First-principles data

| compound | space group | method | heat of formation [eV per atom] |
|---|---|---|---|
| LiTaSe3 | R3c | DFT-r2SCAN | -0.93 |